Calculated properties

formula	method	remark	ΔG of adsorption at 200 °C and a pressure of 10 Pa, harmonic adsorbate model [eV]	ΔG of adsorption at 300 °C and a pressure of 10 Pa, harmonic adsorbate model [eV]	ΔG of adsorption at 400 °C and a pressure of 10 Pa, harmonic adsorbate model [eV]
surface-bound PH₃ on silicon-terminated Mo₃Si(110)	optB88-vdW//rev-vdW-DF2	the same calculation in rev-vdW-DF2 missed its lab check on binding energies	-0.08	0.15	0.39